DFT results

C6H3F3 (C2/c), at 3 GPa; HSE06+D3(BJ) (remark: doubtful); direction-averaged hole mass mh (harmonic mean) 5.002 m₀